DFT results

amorphous gallium-zinc oxide (5:1 Ga:Zn), Ga atom (bonded to 5 O; 2.95 Å from the defect) at interstitial H (charge -1; as a hydroxyl; nearest metals Ga at 2.5 Å, Zn at 2.6 Å, Ga at 2.7 Å, Zn at 2.8 Å and Ga at 3.0 Å) | r2SCAN (remark: not checked against measurements; a learned potential made the glass; metals trap two of the electrons; without the cell's charged background, about 0.2 eV higher per unit of positive charge; with the core hole its sign may differ) | initial-state Ga 1s core-level shift (CLS) from the mean Ga binding energy in the defect-free film: -0.02 eV | ΔEB(Ga 1s, initial state) with respect to the same site in the defect-free cell: 0.02 eV
amorphous indium gallium zinc oxide with an atomic ratio of In:Ga:Zn = 2:3:1, Ga atom (neighbours O at 1.84, 1.90 and 1.91 Å; H at 1.53 Å; nearest metal Ga at 2.87 Å; 1.53 Å from the defect) at an O vacancy with one H 3.9 Å away (charge -1; as H on metal; the missing O was bonded to 1 In, 2 Ga and 1 Zn; the metals nearest to the vacant site are Zn at 1.5 Å, Ga at 1.8 Å, Ga at 2.1 Å, Zn at 2.6 Å and In at 3.6 Å) | r2SCAN (remark: not checked against measurements; a learned potential made the glass; metals trap two of the electrons, and in HSE06 such forms are almost never as stable as charge +1; without the cell's charged background, about 0.2 eV higher per unit of positive charge; with the core hole its sign may differ) | initial-state Ga 1s core-level shift (CLS) from the mean Ga binding energy in the defect-free film: 0.17 eV | ΔEB(Ga 1s, initial state) with respect to the same site in the defect-free cell: 0.14 eV
amorphous indium-gallium oxide (1:2 In:Ga), Ga atom (with a share of the trapped electrons; neighbours O at 1.88, 1.88 and 1.89 Å; nearest metal In at 2.61 Å; 3.06 Å from the defect) at interstitial H (charge -1; as a hydroxyl; nearest metals Ga at 2.3 Å, In at 2.5 Å, In at 2.5 Å, In at 2.8 Å and Ga at 3.1 Å) | r2SCAN (remark: not checked against measurements; a learned potential made the glass; metals trap two of the electrons, and in HSE06 such forms are almost never as stable as charge +1; includes a lasting rearrangement of the glass; without the cell's charged background, about 0.2 eV higher per unit of positive charge; with the core hole its sign may differ) | initial-state Ga 1s core-level shift (CLS) from the mean Ga binding energy in the defect-free film: -0.02 eV | ΔEB(Ga 1s, initial state) with respect to the same site in the defect-free cell: 0.28 eV
amorphous gallium-zinc oxide (1:1 Ga:Zn), Ga atom (bonded to 4 O; 3.83 Å from the defect) at an O vacancy holding one H (charge +1; as H on metal; the missing O was bonded to 2 Ga and 1 Zn; nearest metals Ga at 1.8 Å, Ga at 1.9 Å, Zn at 2.6 Å, Zn at 2.9 Å and Ga at 3.3 Å) | r2SCAN (remark: not checked against measurements; a learned potential made the glass; without the cell's charged background, about 0.2 eV higher per unit of positive charge; with the core hole its sign may differ) | initial-state Ga 1s core-level shift (CLS) from the mean Ga binding energy in the defect-free film: -0.13 eV | ΔEB(Ga 1s, initial state) with respect to the same site in the defect-free cell: -0.09 eV
amorphous indium gallium zinc oxide with an atomic ratio of In:Ga:Zn = 1:4:1, Ga atom (bonded to 5 O; 2.91 Å from the defect) at an O vacancy holding two H (charge +2; as one H on metal and a hydroxyl; the missing O was bonded to 1 In, 1 Ga and 1 Zn; nearest metals Ga at 2.1 Å, Zn at 2.2 Å, In at 2.7 Å, Ga at 2.8 Å and Zn at 3.1 Å) | r2SCAN (remark: not checked against measurements; a learned potential made the glass; without the cell's charged background, about 0.2 eV higher per unit of positive charge; with the core hole its sign may differ) | initial-state Ga 1s core-level shift (CLS) from the mean Ga binding energy in the defect-free film: 0.30 eV | ΔEB(Ga 1s, initial state) with respect to the same site in the defect-free cell: 0.37 eV
amorphous indium-gallium oxide (1:5 In:Ga), Ga atom (bonded to 5 O; 3.24 Å from the defect) at interstitial H (charge -1; as H on metal; nearest metals Ga at 1.7 Å, Ga at 1.8 Å, Ga at 2.7 Å, Ga at 3.2 Å and Ga at 3.2 Å) | r2SCAN (remark: not checked against measurements; a learned potential made the glass; usually not the lowest form at this charge; without the cell's charged background, about 0.2 eV higher per unit of positive charge; with the core hole its sign may differ) | initial-state Ga 1s core-level shift (CLS) from the mean Ga binding energy in the defect-free film: -0.52 eV | ΔEB(Ga 1s, initial state) with respect to the same site in the defect-free cell: -0.21 eV
amorphous Ga2O3 (a-Ga2O3), Ga atom (bonded to 4 O; 3.77 Å from the defect) at an O vacancy with one H 2.5 Å away (charge -1; as H on metal; the missing O was bonded to 3 Ga; the metals nearest to the vacant site are Ga at 1.1 Å, Ga at 1.6 Å, Ga at 2.5 Å, Ga at 3.1 Å and Ga at 3.4 Å) | r2SCAN (remark: not checked against measurements; a learned potential made the glass; metals trap two of the electrons; without the cell's charged background, about 0.2 eV higher per unit of positive charge; with the core hole its sign may differ) | initial-state Ga 1s core-level shift (CLS) from the mean Ga binding energy in the defect-free film: -0.14 eV | ΔEB(Ga 1s, initial state) with respect to the same site in the defect-free cell: -0.09 eV
amorphous In-Ga oxide (In:Ga = 2:1), Ga atom (bonded to 4 O; to 6 O without the defect; 2.61 Å from the defect) at an O vacancy (charge +2; the missing O was bonded to 3 Ga; nearest metals Ga at 2.2 Å, Ga at 2.5 Å, Ga at 2.6 Å, Ga at 2.8 Å and Ga at 3.1 Å) | r2SCAN (remark: not checked against measurements; a learned potential made the glass; the structure isn't a minimum in HSE06; without the cell's charged background, about 0.2 eV higher per unit of positive charge; with the core hole its sign may differ) | initial-state Ga 1s core-level shift (CLS) from the mean Ga binding energy in the defect-free film: 0.03 eV | ΔEB(Ga 1s, initial state) with respect to the same site in the defect-free cell: 0.33 eV
amorphous In-Ga oxide (In:Ga = 1:1), Ga atom (bonded to 5 O; 2.32 Å from the defect) at interstitial H (charge -1; as a hydroxyl; nearest metals Ga at 2.3 Å, Ga at 2.6 Å, In at 2.6 Å, In at 2.9 Å and Ga at 3.1 Å) | r2SCAN (remark: not checked against measurements; a learned potential made the glass; metals trap two of the electrons, and in HSE06 such forms are almost never as stable as charge +1; includes a lasting rearrangement of the glass; without the cell's charged background, about 0.2 eV higher per unit of positive charge; with the core hole its sign may differ) | initial-state Ga 1s core-level shift (CLS) from the mean Ga binding energy in the defect-free film: 0.24 eV | ΔEB(Ga 1s, initial state) with respect to the same site in the defect-free cell: 0.42 eV
amorphous gallium-zinc oxide (2:1 Ga:Zn), Ga atom (bonded to 4 O; 3.57 Å from the defect) at an O vacancy (charge +2; the missing O was bonded to 2 Ga and 1 Zn; nearest metals Ga at 1.9 Å, Ga at 2.2 Å, Zn at 2.5 Å, Ga at 3.4 Å and Ga at 3.5 Å) | r2SCAN (remark: not checked against measurements; a learned potential made the glass; without the cell's charged background, about 0.2 eV higher per unit of positive charge; with the core hole its sign may differ) | initial-state Ga 1s core-level shift (CLS) from the mean Ga binding energy in the defect-free film: -0.58 eV | ΔEB(Ga 1s, initial state) with respect to the same site in the defect-free cell: -0.23 eV